Calculated properties

| Compound | Symmetry | System | Method | Remark | Result |
|---|---|---|---|---|---|
| NbBiO4 | No. 36 | +0.75% uniaxial strain along [010] | PBEsol | - | strain energy Es 0.238 meV/atom; uniaxial stress σ (positive in tension) 0.720 GPa |
| PdV2BaO8 | No. 147 | +1% biaxial strain in the (11-20) plane | r2SCAN | - | εs 11.9 |
| CdPb2O2ICl | No. 8 | - | HSE06 | doubtful: it includes the strain energy of another functional's geometry | excess enthalpy over a mechanical mixture of C2/m Pb2CdO2Cl2 and C2/m Pb2CdO2I2 8.786 meV/atom |
| MgCaLi2Br5Cl | No. 1 | - | optB88-vdW | - | ΔHf -2.03 eV atom⁻¹ |